{"formula": "NbNO", "sg": "I41md", "case": "(110) surface, 7.0 Å film", "xc": "HSE06@PBE", "conduction band minimum below the vacuum level [eV]": 3.81}
{"formula": "cubic BaSrZnTeO6", "sg": "F-43m", "xc": "PBEsol+U", "remark": "doubtful", "direction-averaged hole mass mh (harmonic mean) [m0]": 1.045}
{"formula": "cubic CoNi3Si8", "sg": "Pm-3m", "case": "Al_Si, 1 out of 16", "xc": "GGA-PBE", "mean density of states in a window of roughly ±0.4 eV centred on EF [states/eV per atom]": 0.205}
{"formula": "orthorhombic InS(010)", "sg": "Pnnm", "case": "t_film = 21.4 Å", "xc": "WC", "remark": "doubtful: it includes the strain energy of another functional's geometry", "specific surface energy [J m⁻²]": 0.78}
{"formula": "face-centered cubic Cu(110)", "case": "t_film = 7.5 Å", "xc": "GGA-PBEsol", "remark": "doubtful: it includes the strain energy of another functional's geometry", "specific surface energy [J m⁻²]": 1.89, "lab value": "Cu (Fm-3m): mean surface energy 1.72 J/m² (at melting point)"}
{"formula": "CuO", "case": "Bi_Cu in a sheet, 25% Bi substitution", "xc": "GGA-PBE", "remark": "doubtful", "work function φ [eV]": 4.37}
{"formula": "CsCl-type AuMg(110)", "case": "t_film = 4.6 Å", "xc": "GGA-PBEsol", "mean density of states in a window of roughly ±0.2 eV centred on EF [states/eV per atom]": 0.370}
{"formula": "monoclinic GaAlB2N4(010)", "sg": "Cm", "case": "t_film = 5.7 Å", "xc": "GGA-PBEsol", "specific surface energy [J m⁻²]": 1.33}